| compound | system | functional | remark | base-10 logarithm of the equilibrium fractional coverage of the intact adsorbate at 250 °C, without reactions |
|---|---|---|---|---|
| bare TiN(100) | bis(ethylcyclopentadienyl)ruthenium adsorbed on a full inhibitor layer of p-toluidine (bound by toluidine → C7H8N* + ½ H2; 5.6 per nm²), 1.78 nm² cell, gas at 10 Pa | transition-state theory on optB88-vdW//r²SCAN+rVV10 | not checked against measurements; with estimated vibrations | -7.9 |
| amorphous HfO2 with 6.7 OH per nm² | tris(methylcyclopentadienyl)yttrium adsorbed on a full inhibitor layer of aniline (bound by aniline + OH* → C6H6N* + H2O; 4.2 per nm²), less one molecule per cell,, 1.19 nm² cell, gas at 10 Pa | transition-state theory on HSE06-D3(BJ)//r²SCAN+rVV10 | not checked against measurements; one patch of a glass that a learned potential made; with estimated vibrations | -5.4 |
| methylated amorphous SiO2 (a model of SiOCH), with 2.8 Si-CH3 and 1.4 OH per nm² | bis(cyclopentadienyl)nickel adsorbed, 1.45 nm² cell, gas at 10 Pa | transition-state theory on HSE06-D3(BJ)//r²SCAN+rVV10 | not checked against measurements; one patch of a glass that a learned potential made; the slab may have a lower form | -6.6 |